First-principles data

optB88-vdW//rev-vdW-DF2 predicts that the reaction AlH3(N(CH3)3)* → AlH3* + N(CH3)3* on Al/Ni-terminated NiAl(110) precovered with 3.7 (Cp) per nm² (1.64 nm² cell) (remark: the same calculation in rev-vdW-DF2 missed its lab check on clean surfaces' barriers; the layer rearranges into a higher form than its reference, and a lower one may exist; only an estimate, as no saddle converged) has a reaction barrier measured from the adsorbed reactant of 0.84 eV. optB88-vdW//rev-vdW-DF2 gives the reaction SiH3N(C(CH3)(NCH(CH3)2))(CH(CH3)2)* → SiH2N(C(CH3)(NCH(CH3)2))(CH(CH3)2)* + H* on Ni-terminated δ-Ni2Si(100) (axes b < a < c) (remark: the same calculation in rev-vdW-DF2 missed its lab check; a lower, chelated state may have been missed; it probably has a faster way to split; the top lies below the separated reactants or products) a reaction barrier measured from the adsorbed reactant of -0.03 eV.